Computed values

Within r2SCAN+rVV10, the BeSr2As2(130) surface (space group Ibam, orthorhombic) is found to have a surface energy of 0.8 J m⁻².

Ta4PbC2PS2 (space group P-6m2) was studied in r2SCAN, where its shear modulus μ equals 34 GPa and its Young's modulus of elasticity equals 94 GPa.